Computed values

Ca2AlSn3Ge4 in Cm by DFT-LDA (remark: doubtful: it includes the strain energy of another functional's geometry) → CaAl$_2$Ge$_2$–CaSn$_2$Ge$_2$ mixing energy (P$\bar{3}$m1 endmembers as reference) 30.35 meV/atom